Simulation summary

Crystal; System; Functional; Remark; Result
pair of neutral C and Ru atoms in vacuum; lowest electronic state found, head-on collision, by centre-of-mass energy; scalar-relativistic LDA; not checked against measurements; "distance of closest approach (at 1 eV) 1.184 Å; distance of closest approach (at 3 eV) 1.156 Å; distance of closest approach (at 10 eV) 1.084 Å; distance of closest approach (at 30 eV) 0.965 Å; distance of closest approach (at 100 eV) 0.789 Å; distance of closest approach (at 300 eV) 0.604 Å"
pair of neutral K and V atoms in vacuum; lowest electronic state found, head-on collision, by centre-of-mass energy; scalar-relativistic LDA; not checked against measurements; "distance of closest approach (at 1 eV) 1.913 Å; distance of closest approach (at 3 eV) 1.712 Å; distance of closest approach (at 10 eV) 1.470 Å; distance of closest approach (at 30 eV) 1.220 Å; distance of closest approach (at 100 eV) 0.930 Å; distance of closest approach (at 300 eV) 0.706 Å"
pair of neutral Ni and Ru atoms in vacuum; lowest electronic state found, head-on collision, by centre-of-mass energy; scalar-relativistic r2SCAN; not checked against measurements; "distance of closest approach (at 1000 eV) 0.603 Å; distance of closest approach (at 3000 eV) 0.4294 Å"
pair of neutral Ne and Br atoms in vacuum; lowest electronic state found, head-on collision, by centre-of-mass energy; scalar-relativistic MP2; not checked against measurements; "distance of closest approach (at 1 eV) 2.089 Å; distance of closest approach (at 3 eV) 1.793 Å; distance of closest approach (at 10 eV) 1.454 Å; distance of closest approach (at 30 eV) 1.148 Å; distance of closest approach (at 100 eV) 0.879 Å; distance of closest approach (at 300 eV) 0.667 Å"
an isolated pair of neutral Se and Sb atoms; lowest electronic state found, head-on collision, by centre-of-mass energy; scalar-relativistic ωB97M-V; not checked against measurements; "distance of closest approach (at 1 eV) 1.877 Å; distance of closest approach (at 3 eV) 1.808 Å; distance of closest approach (at 10 eV) 1.655 Å; distance of closest approach (at 30 eV) 1.443 Å; distance of closest approach (at 100 eV) 1.160 Å; distance of closest approach (at 300 eV) 0.913 Å"
pair of neutral Zn and Ta atoms in vacuum; lowest electronic state found, head-on collision, by centre-of-mass energy; scalar-relativistic Hartree-Fock; not checked against measurements; "distance of closest approach (at 300 eV) 0.869 Å; distance of closest approach (at 1000 eV) 0.653 Å; distance of closest approach (at 3000 eV) 0.4783 Å"
pair of neutral Pd and Au atoms in vacuum; lowest electronic state found, head-on collision, by centre-of-mass energy; scalar-relativistic PBE0; not checked against measurements; "distance of closest approach (at 1 eV) 2.005 Å; distance of closest approach (at 3 eV) 1.904 Å; distance of closest approach (at 10 eV) 1.723 Å; distance of closest approach (at 30 eV) 1.504 Å; distance of closest approach (at 100 eV) 1.233 Å; distance of closest approach (at 300 eV) 0.985 Å"
pair of neutral Tc and Lu atoms in vacuum; lowest electronic state found, head-on collision, by centre-of-mass energy; scalar-relativistic Hartree-Fock; not checked against measurements; distance of closest approach (at 3000 eV) 0.520 Å
pair of neutral K and Fe atoms in vacuum; lowest electronic state found, head-on collision, by centre-of-mass energy; scalar-relativistic PBE0; not checked against measurements; "distance of closest approach (at 1000 eV) 0.4914 Å; distance of closest approach (at 3000 eV) 0.3288 Å"
pair of neutral Cr and Os atoms in vacuum; lowest electronic state found, head-on collision, by centre-of-mass energy; scalar-relativistic LDA; not checked against measurements; "distance of closest approach (at 300 eV) 0.841 Å; distance of closest approach (at 1000 eV) 0.635 Å; distance of closest approach (at 3000 eV) 0.4581 Å"
pair of neutral B and V atoms in vacuum; lowest electronic state found, head-on collision, by centre-of-mass energy; scalar-relativistic PBE0; not checked against measurements; "distance of closest approach (at 1000 eV) 0.3082 Å; distance of closest approach (at 3000 eV) 0.1852 Å"
pair of neutral F and S atoms in vacuum; lowest electronic state found, head-on collision, by centre-of-mass energy; scalar-relativistic CCSD(T); not checked against measurements; "distance of closest approach (at 1 eV) 1.231 Å; distance of closest approach (at 3 eV) 1.183 Å; distance of closest approach (at 10 eV) 1.078 Å; distance of closest approach (at 30 eV) 0.934 Å; distance of closest approach (at 100 eV) 0.746 Å; distance of closest approach (at 300 eV) 0.555 Å"
an isolated pair of neutral S and Nb atoms; lowest electronic state found, head-on collision, by centre-of-mass energy; scalar-relativistic Hartree-Fock; not checked against measurements; "distance of closest approach (at 1 eV) 1.763 Å; distance of closest approach (at 3 eV) 1.688 Å; distance of closest approach (at 10 eV) 1.531 Å; distance of closest approach (at 30 eV) 1.315 Å; distance of closest approach (at 100 eV) 1.038 Å; distance of closest approach (at 300 eV) 0.788 Å"
an isolated pair of neutral Ga and Zr atoms; lowest electronic state found, head-on collision, by centre-of-mass energy; scalar-relativistic r2SCAN; "not checked against measurements; r2SCAN's free Zr atom has a configuration that isn't the lowest in CCSD(T)"; "distance of closest approach (at 1 eV) 1.982 Å; distance of closest approach (at 3 eV) 1.847 Å; distance of closest approach (at 10 eV) 1.618 Å; distance of closest approach (at 30 eV) 1.363 Å; distance of closest approach (at 100 eV) 1.078 Å"
pair of neutral Pd and Cd atoms in vacuum; lowest electronic state found, head-on collision, by centre-of-mass energy; scalar-relativistic ωB97M-V; not checked against measurements; "distance of closest approach (at 1 eV) 2.070 Å; distance of closest approach (at 3 eV) 1.937 Å; distance of closest approach (at 10 eV) 1.726 Å; distance of closest approach (at 30 eV) 1.493 Å; distance of closest approach (at 100 eV) 1.211 Å; distance of closest approach (at 300 eV) 0.951 Å"
pair of neutral Pd and Tl atoms in vacuum; lowest electronic state found, head-on collision, by centre-of-mass energy; scalar-relativistic r2SCAN; not checked against measurements; "distance of closest approach (at 1000 eV) 0.754 Å; distance of closest approach (at 3000 eV) 0.554 Å"
an isolated pair of neutral Ar and Ta atoms; lowest electronic state found, head-on collision, by centre-of-mass energy; scalar-relativistic PBE0; not checked against measurements; "distance of closest approach (at 300 eV) 0.834 Å; distance of closest approach (at 1000 eV) 0.595 Å; distance of closest approach (at 3000 eV) 0.4221 Å"
pair of neutral Mn and Hf atoms in vacuum; lowest electronic state found, head-on collision, by centre-of-mass energy; scalar-relativistic r2SCAN; "not checked against measurements; lacks spin-orbit coupling, which matters here"; "distance of closest approach (at 1 eV) 1.669 Å; distance of closest approach (at 3 eV) 1.579 Å; distance of closest approach (at 10 eV) 1.420 Å; distance of closest approach (at 30 eV) 1.247 Å; distance of closest approach (at 100 eV) 1.030 Å"
pair of neutral Ne and Mg atoms in vacuum; lowest electronic state found, head-on collision, by centre-of-mass energy; scalar-relativistic CCSD(T); not checked against measurements; "distance of closest approach (at 1000 eV) 0.3267 Å; distance of closest approach (at 3000 eV) 0.1946 Å"
pair of neutral H and Zr atoms in vacuum; lowest electronic state found, head-on collision, by centre-of-mass energy; scalar-relativistic MP2; not checked against measurements; "distance of closest approach (at 1 eV) 1.253 Å; distance of closest approach (at 3 eV) 1.154 Å; distance of closest approach (at 10 eV) 0.965 Å; distance of closest approach (at 30 eV) 0.749 Å; distance of closest approach (at 100 eV) 0.520 Å; distance of closest approach (at 300 eV) 0.3303 Å"
pair of neutral Ne and Rb atoms in vacuum; lowest electronic state found, head-on collision, by centre-of-mass energy; scalar-relativistic PBE0; not checked against measurements; "distance of closest approach (at 1 eV) 2.143 Å; distance of closest approach (at 3 eV) 1.858 Å; distance of closest approach (at 10 eV) 1.539 Å; distance of closest approach (at 30 eV) 1.225 Å; distance of closest approach (at 100 eV) 0.905 Å; distance of closest approach (at 300 eV) 0.681 Å"
pair of neutral Kr and Tc atoms in vacuum; lowest electronic state found, head-on collision, by centre-of-mass energy; scalar-relativistic MP2; not checked against measurements; "distance of closest approach (at 1 eV) 2.410 Å; distance of closest approach (at 10 eV) 1.717 Å; distance of closest approach (at 30 eV) 1.442 Å; distance of closest approach (at 100 eV) 1.149 Å; distance of closest approach (at 300 eV) 0.901 Å; distance of closest approach (at 1000 eV) 0.643 Å"
pair of neutral Tc and Ag atoms in vacuum; lowest electronic state found, head-on collision, by centre-of-mass energy; scalar-relativistic LDA; not checked against measurements; "distance of closest approach (at 1000 eV) 0.693 Å; distance of closest approach (at 3000 eV) 0.4939 Å"
pair of neutral Rb and La atoms in vacuum; lowest electronic state found, head-on collision, by centre-of-mass energy; scalar-relativistic MP2; not checked against measurements; "distance of closest approach (at 1 eV) 2.640 Å; distance of closest approach (at 3 eV) 2.310 Å; distance of closest approach (at 10 eV) 1.971 Å; distance of closest approach (at 30 eV) 1.631 Å; distance of closest approach (at 100 eV) 1.275 Å; distance of closest approach (at 300 eV) 0.970 Å"